According to rev-vdW-DF2, the band of the bend of OH bonded to two Hf (the higher in wavenumber of 2 such; one mode per cell) at the reacting site before the step O-H* + ZnEt2 → O-ZnEt* + C2H6 on OH-covered monoclinic HfO₂(1̄11) (2.3 terminal OH nm⁻², 2.3 bridging OH nm⁻²) (1.3 nm² supercell) (remark: such values missed their lab check in r2SCAN+rVV10) has a wave number (harmonic) of 1080 1/cm.
According to r²SCAN+rVV10, the etch step (*Si)2(*SiH)SiF + HF(g) → (*Si)2SiF2 + *SiH2 (HF breaking the Si-Si dimer bond) on (2×1) Si(100) with H on every dimer atom, one each (surface unit cell of 1.18 nm²) has a r(Si–F) for the newly formed bond, product of 1.60 Å and a r(Si–H) for the newly formed bond, product of 1.48 Å.
According to transition-state theory on rev-vdW-DF2//r²SCAN+rVV10, H2 adsorbed on a full inhibitor layer of HCOOH (bound by HCOOH + NH2* → CHO2* + NH3; 4.3 per nm²) on amorphous Si₃N₄, surface groups: 4.3 NH₂/nm² + 4.3 NH/nm² (1.16 nm² surface unit cell) (remark: r2SCAN+rVV10 missed its lab check on layers' densities and losses; one patch of a glass that a learned potential made; the slab has a lower form) has an Arrhenius activation energy for molecular desorption (250 °C) of 0.01 eV, a log10 of the rate coefficient for molecular desorption in s⁻¹ at 250 °C of 13.0, a log10 of the rate coefficient for molecular desorption in s⁻¹ at 350 °C of 13.0 and a log10 of the rate coefficient for molecular desorption in s⁻¹ at 450 °C of 13.0.
According to rev-vdW-DF2, Ru(101̄1) with adsorbed SiH has a net atoms-in-molecules (AIM) charge of the adsorbate of 0.35 e, an adsorption-induced work function shift Δφ for a surface area of 0.93 nm² per adsorbate of -0.02 eV and a top harmonic vibrational frequency of the adsorbed species of 2076 1/cm.
At the ωB97X-D3(BJ) level, gaseous In(hmds) (name: (bis(trimethylsilyl)amido)indium) shows a zero-point energy of 6.241 eV.
According to rev-vdW-DF2, the reaction MoHCp(CO)2* → MoHCp(CO)* + CO* on Mo(110) (remark: this method missed its lab check) has an energy barrier for the surface reaction from the adsorbed initial state of 0.45 eV.
According to HSE06 on r²SCAN geometries, an O atom (of a hydroxyl; neighbours Ga at 1.94 Å (which has 6 O), Ga at 2.07 Å (5 O), Zn at 2.50 Å (5 O); H at 0.972 Å; 0.97 Å from the defect) at interstitial H (charge -1; as a hydroxyl; nearest metals Ga at 2.4 Å, Ga at 2.5 Å, Zn at 2.5 Å, Ga at 2.6 Å and In at 2.7 Å) in non-crystalline InGaZnO₄ formed by cooling at 3 kelvin per picosecond (remark: such values missed their lab check; a learned potential made the glass; metals trap two of the electrons, and in HSE06 such forms are almost never as stable as charge +1; includes a lasting rearrangement of the glass) has a C_Q(¹⁷O) of -6.28 MHz and an EFG asymmetry parameter η of 0.60.
According to HSE06 + Boltzmann transport with a constant mean free path, B1 LaS (geometry optimized at the r²SCAN level) (remark: the same calculation in r2SCAN missed its lab check; without dispersion, so weakly bound layers or chains may lie too far apart) has a Hall carrier density at 295 K from the absolute value of the average Hall coefficient of 2.25 ×10²² cm⁻³ and a 295 K Hall mobility per nm of MFP of 2.45 cm²/Vs.
According to transition-state theory with Eckart tunneling on r²SCAN-D4//ωB97X-D3(BJ), the metathesis reaction NbCl₅ + Si₂H₆ → NbHCl₄ + SiH₃SiH₂Cl in the gas phase (remark: not checked against measurements) has a log10 k_HPL at 100 °C (k in cm³/molecule/s) of -24.7, a log10 k_HPL at 200 °C (k in cm³/molecule/s) of -22.5, a log10 k_HPL at 300 °C (k in cm³/molecule/s) of -21.1 and a log10 k_HPL at 400 °C (k in cm³/molecule/s) of -20.0.
According to r²SCAN + a Boltzmann size-effect model, α-Al₃Y (monocrystalline with (101̄1) top facet, current flow in the plane of that facet and normal to [1̄21̄0], zero surface specularity) (remark: not checked against measurements; its bulk resistivity comes from a calculation that missed its lab check) has a thin-film resistivity at 295 K and 5 nm thickness of 39.8 μΩ-cm, a thin-film resistivity at 295 K and 10 nm thickness of 29.1 μΩ-cm and a thin-film resistivity at 295 K and 20 nm thickness of 23.1 μΩ-cm.
According to LAK on r²SCAN geometries, an O atom (bonded to 1 In and 3 Zn; 2.70 Å from the defect) at interstitial H (charge -1; as H on metal; nearest metals Zn at 1.7 Å, Zn at 1.8 Å, Zn at 2.4 Å, Zn at 2.6 Å and Zn at 2.6 Å) in In-Ga-Zn oxide (amorphous, 1:1:4 metal atomic ratio) (remark: such values missed their lab check; a learned potential made the glass; usually not the lowest form at this charge) has a C_Q(¹⁷O) of 3.17 MHz.
At the HSE06 + Boltzmann transport with a constant relaxation time level, rhombohedral Be17 Zr2 [No. 166] (geometry optimized at the r²SCAN level) (remark: the same calculation in r2SCAN missed its lab check on Hall coefficients for a constant mean free path) shows a 295 K ordinary Hall coeff. (low field, B along a, − for electrons, + for holes) of 2.56 ×10⁻¹⁰ m³/C, a weak-field ordinary Hall constant at 295 K for a c-axis field (positive if hole-like) of 1.22 ×10⁻¹⁰ m³/C and an ordinary R_H at 295 K (low-field limit, directional average, negative if electron-like) of 2.11 ×10⁻¹⁰ m³/C.
At the optB88-vdW//rev-vdW-DF2 level, CH₃C(O)CHC(CH₂)O* on ScSi(010) (Sc/Si termination, cell with c < a < b) (remark: the same calculation in rev-vdW-DF2 missed its lab check; the program warned about an electronic state) shows a formation energy (gas-phase references: CH₄, H₂O, H₂) of 1.72 eV.
At the transition-state theory on r²SCAN+rVV10 level, the etch step (*O)SiF3 + HCl(g) → *OH + SiClF3(g) (HCl breaking the last Si-O back bond; once the site has reacted with 1 HF) on amorphous SiO2 with 4.1 OH per nm² (at a site where one Si atom starts bonded to F at 1.56, F at 1.57, F at 1.57, O at 1.59 Å, 1.45 nm² cell) (remark: this method missed its lab check on barriers; one patch of a glass that a learned potential made; one site of one small amorphous model; the surface is metastable, as it has a lower form) shows a log10 of the rate per empty site in s⁻¹ for gas-phase reactant at 1 Torr crossing the barrier at 25 °C of -14.4, a log10 of the rate per empty site in s⁻¹ for gas-phase reactant at 1 Torr crossing the barrier at 250 °C of -7.4, a log10 of the rate per empty site in s⁻¹ for gas-phase reactant at 1 Torr crossing the barrier at 600 °C of -3.5, a log10 k_ads→TS (s⁻¹) at 25 °C, adsorbed state as reactant of -9.7, a log10 k_ads→TS (s⁻¹) at 250 °C, adsorbed state as reactant of -0.5 and a log10 k_ads→TS (s⁻¹) at 600 °C, adsorbed state as reactant of 4.4.
According to RPBE//rev-vdW-DF2, CN adsorbed on Si-terminated MnP-type RhSi(011) (axes b < a < c) (remark: the same calculation in rev-vdW-DF2 missed its lab check) has a formation energy (gas-phase references: CH₄, NH₃, H₂) of 2.70 eV.
According to DFT-HSE06, O on the N site in cubic BN (defect charge of +1) has an O–B interatomic distance (4 closest B neighbours) of 1.63 Å and a radial force constant k_r between O and each of its 4 nearest B neighbours of -0.5 eV/Å².
According to DD-PBE0, (O₂)_i in amorphous In–Ga–Zn–O (In:Ga:Zn = 3:1:1) (site next to a void, relaxing at q = 0 to triplet O₂ with no O–metal bonds) (remark: a learned potential made the glass; not checked against measurements, and a related check on crystals missed; one site in one model) has an effective electron correlation energy (U) of -0.35 eV.
At the transition-state theory on r²SCAN+rVV10 level, a single Cu adatom on one layer of pseudomorphic Cu on Ir(111) (remark: not checked against measurements; the added element's arrangement is assumed; only a scale, as the barrier is under 3 kT) shows a site-to-site jump frequency per path along the easiest direction at 250 °C of 2.2e+11 s⁻¹ and a site-to-site jump frequency per path along the easiest direction at 400 °C of 3.8e+11 s⁻¹.
According to RPBE//rev-vdW-DF2, the reaction CHCHCHCHCH* → CHCHCH* + C2H2* on Cu(111) (remark: not checked against measurements) has a Δ_rE for separately adsorbed species of 0.81 eV.
According to r²SCAN on r²SCAN+rVV10 geometries, a polar o-phase (Pca21) ZrO₂ (001) film with 6 layers of metal ions and vacuum on both sides (polar axis [001], 2 × (O → NH) per side per 27 Å², surfaces named by the polarization before relaxation) (remark: not checked against measurements; the film left that phase as it relaxed, and what it became depends on the search) has an excess energy normalised to surface area, averaged over both sides, taking the crystal and free NH₃ and H₂O at 0 K as zero of 2.890 J m-2 and an E − E_ref (ref.: bulk monoclinic P21/c with isolated NH₃ and H₂O at 0 K) of 852.5 meV per cation.
At the RPBE//rev-vdW-DF2 level, Al(acac)Cl₂ adsorbed on Al/Ni-terminated NiAl(110) (acac: acetylacetonate) (remark: the same calculation in rev-vdW-DF2 missed its lab check) shows an E_ads (negative if bound) of 0.42 eV and a ΔE_f (vs. Al(s), CH₄(g), H₂O(g), HCl(g), H₂(g)) of 2.66 eV.
At the HSE06-D3(BJ)//r²SCAN+rVV10 level, the reaction Al* + F* + HCl(g) → AlCl* + HF(g) at a top Al atom (originally bonded to 5 F) on (112̄0) face of alpha-AlF₃ (surface unit cell of 1.39 nm²) (remark: not checked against measurements) shows a ΔE_rxn for the ligand-uptake step of 0.18 eV.
According to DFT-HSE06, a Ga vacancy next to Si on the Ga site in Ga1 N1 (minimum-energy geometry along the jump path) (remark: a rival form or path lies close; not checked against measurements) has a min eig(P_ij), elastic dipole tensor, q = -2, E_F − E_VBM = 0 (positive for expansion) of -4.6 eV, a middle principal elastic dipole moment at charge -2, Fermi level at VBM (sign convention: positive expands the crystal) of -4.2 eV and a highest principal component of the elastic dipole tensor, P_max (charge state -2, Fermi level at the valence band maximum, positive for expansion of the host) of 0.8 eV.
According to ωB97M-V//ωB97X-D3(BJ), the gas-phase dissociative ionization e⁻ + Ta(SH)3 → Ta(SH)2 + SH⁺ + 2 e⁻ (remark: not checked against measurements; a ground state's spin is unsure; the neutral has a lower form) has a thermodynamic energy threshold E_thr at 0 K of 14.16 eV.
At the r²SCAN-D4/SMD//B3LYP-D4 level, the aqueous cleavage of the Si-H bond of Si(OSiH3)3-H (a cluster model of silicon's native oxide) by two HF (associative route in 1 M pre-associated etchant with 3 extra explicit solvent waters) (remark: this method missed its lab check) shows a complexation free energy at 25 °C (reactant complex minus separated reactants) of 38.9 kJ mol⁻¹, a ΔG_TS1 vs. isolated reactants (Si–F bond making plus 2 H transfers, T = 25 °C) of 62.6 kJ mol⁻¹, a ΔG(INT) vs. separated reactants (adduct, 25 °C) of 54.1 kJ mol⁻¹, a relative Gibbs free energy of transition state 2 at 25 °C (Si–H bond cleavage plus 2 H transfers, separated reactants = 0) of 74.9 kJ mol⁻¹ and a Gibbs free energy of the product complex relative to the separated reactants at 25 °C of -61.9 kJ mol⁻¹.
According to binary-encounter-Bethe (BEB) theory on Hartree-Fock orbitals with an ωB97M-V threshold, gaseous VCp (name: (cyclopentadienyl)vanadium) (remark: not checked against measurements; Hartree-Fock's electronic state may differ from DFT's) has a total EI cross section (8 eV) of 1.25 Å², a total EI cross section (10 eV) of 2.20 Å², a total EI cross section (12 eV) of 3.37 Å², a total EI cross section (15 eV) of 4.89 Å², a total EI cross section (20 eV) of 7.67 Å² and a total EI cross section (30 eV) of 11.5 Å².
According to ωB97M-V//ωB97X-D3(BJ), gaseous SiH(OEt) (name: ethoxohydridosilicon) has a contribution of silicon 3p atomic orbitals to the molecular orbital holding the excess electron in the relaxed anion of 88 %, a contribution of oxygen 2p atomic orbitals to the molecular orbital holding the excess electron in the relaxed anion of 7 %, a share of the attached electron's orbital in the relaxed anion not accounted for by the isolated atoms' occupied shells of 5 % and a r_rms (added-electron orbital, anion at its optimized geometry) of 2.3 Å.
At the HISS level, the H interstitial in zircon-type HfSiO₄ (net spin moment: 0 μB for charge +1, 1 μB for charge 0) (remark: one charge is never the lowest (negative U); one vibration describes it poorly; such values missed their lab check) shows a Huang–Rhys factor in charge state +1, starting from the geometry of charge state 0 of 50, a ħΩ (charge +1, +1/0 configuration coordinate) of 100 meV, a Huang–Rhys factor in charge state 0, starting from the geometry of charge state +1 of 26, a ħΩ (charge 0, +1/0 configuration coordinate) of 45 meV and a photoluminescence linewidth at 0 K for recombination of a valence-band hole with the defect in charge state 0 of 0.73 eV.
At the ωB97M-V//ωB97X-D3(BJ) level, the gas-phase dissociation PEt⁺ → P + C2H5⁺ (remark: not checked against measurements) shows a dissociation energy D_0 of 2.67 eV.
According to transition-state theory on r²SCAN+rVV10, the reaction [C2H5O]* + MoO2Cl2 → Cl* + [C2H5O]MoO2Cl at a full inhibitor layer of ethanol (bound by EtOH → C2H5O* + ½ H2; 5.4 per nm²) on clean Co(0001) surface (10 Pa gas pressure, 1.47 nm² cell) (remark: not checked against measurements; the separated products may be too high; with estimated vibrations) has an Arrhenius activation energy for desorption of the gaseous product at 400 °C of 1.73 eV, a log10 of the prefactor of desorption of the gaseous product in s⁻¹ at 400 °C of 18.4 and a log10 k in s⁻¹ for the product desorption step at 400 °C of 5.4.
At the optB88-vdW//r²SCAN+rVV10 level, the reaction O-H* + Ru(EtCp)2 → O-Ru(EtCp)* + EtCpH (Ru(EtCp)2 = bis(ethylcyclopentadienyl)ruthenium) at a full inhibitor layer of (dimethylamino)trimethylsilane (bound by SiMe3(NMe2) + H* → SiC3H9* + C2H7N; 2.7 per nm²), less one molecule per cell, on non-crystalline Al₂O₃ with 7.2 surface OH groups per square nanometer (1.11 nm² surface unit cell) (remark: not checked against measurements; an unconfirmed saddle; one patch of a glass that a learned potential made; the slab has a lower form) shows a transition-state energy relative to the separated reactants of 1.54 eV, an E_a from the adsorbed state of 2.76 eV and a transition-state energy difference between the inhibited and uninhibited surfaces (inhibited − uninhibited, each at its best site) of 1.01 eV.
According to DFT-r2SCAN, an In atom (bonded to 6 O; 3.24 Å from the defect) at interstitial H (charge -1; as H on metal; nearest metals In at 1.9 Å, In at 1.9 Å, In at 2.1 Å, In at 3.0 Å and In at 3.2 Å) in amorphous ternary oxide containing indium and zinc in a mole ratio of 5 to 1 (remark: such values missed their lab check, which had only other elements; a learned potential made the glass; usually not the lowest form at this charge; the sign means little, as η is near 1) has an indium-115 quadrupolar coupling C_Q of -188 MHz and an EFG asymmetry parameter η of 0.98.